Calculated properties

We ran r2SCAN on the Ti-Ta-Mn compound TiTa2Mn (F-43m) and found that its formation energy is 0.06 eV/atom.